DFT results

According to r2SCAN+rVV10//rev-vdW-DF2, dissociation of adsorbed N2 into 2 adsorbed N atoms on Ru(0001) at an O precoverage of 11.8 nm⁻² (cell cross-section 1.02 nm^2) (remark: the same calculation in rev-vdW-DF2 missed its lab check on clean surfaces' barriers) has a barrier height from the adsorbed reactant to the transition state of 3.21 eV, an Ea,rev (from separately adsorbed products) of 2.21 eV, an apparent activation energy relative to the gas-phase reactant of 2.80 eV and a change in apparent activation energy relative to the clean surface, both measured from the gas phase of 2.19 eV. According to r2SCAN+rVV10//rev-vdW-DF2, the reaction Mo((CH3)3CN)2(N(CH3)2)2* → Mo((CH3)3CN)2(N(CH3)2)* + N(CH3)2* on Mo(110) precovered with 4.6 H per nm² (cell cross-section 1.75 nm^2) (remark: the same calculation in rev-vdW-DF2 missed its lab check on clean surfaces' barriers) has a barrier height from the adsorbed reactant to the transition state of 0.72 eV, an apparent activation energy relative to the gas-phase reactant of -4.52 eV and a change in apparent activation energy relative to the clean surface, both measured from the gas phase of 0.02 eV. At the r2SCAN+rVV10//rev-vdW-DF2 level, CF2O(a) → CF2(a) + O(a) on the Rh(211) facet (remark: the same calculation in rev-vdW-DF2 missed its lab check; the slab's lower magnetic state isn't used) shows a barrier height from the adsorbed reactant to the transition state of 0.98 eV and an apparent activation energy relative to the gas-phase reactant of -0.18 eV.